Computed values

HSE06+D3(BJ) run on ordered ZrTe1.25S0.75 (No. 8) finished: calculated electronic band gap = 0.00 eV
hybrid DFT (HSE06) run on ScNiAl2, (001) thin film, with a thickness of about 13 Å finished: calculated electronic band gap = 0.00 eV
WC run on Au6Ag5In, (001) thin film, ~12 Å thick ({110} of the parent tetragonal lattice), outermost Au replaced by Hg finished: calculated electronic band gap = 0.00 eV
hybrid DFT (HSE06) run on In4GaAsSb4 (No. 119), (100) slab, 6.7 Å thick finished: calculated electronic band gap = 0.62 eV